Computed values

| Compound | Symmetry | System | Theory | Remark | Surface energy γ [J/m^2] |
|---|---|---|---|---|---|
| (010)-oriented monoclinic Al2Se3 surface | Cc | 6.7 Å film | SCAN | doubtful: it includes the strain energy of another functional's geometry | 0.1 |
| (100)-oriented orthorhombic PtGe surface | - | 5.7 Å film | LDA | - | 1.6 |
| (010)-oriented orthorhombic Ni2Ge surface | - | 3.8 Å film | r²SCAN | doubtful: it includes the strain energy of another functional's geometry | 1.8 |
| (11-20)-oriented delafossite CuInO2 surface | R-3m | 10.1 Å film | PW91 | doubtful: it includes the strain energy of another functional's geometry | 0.8 |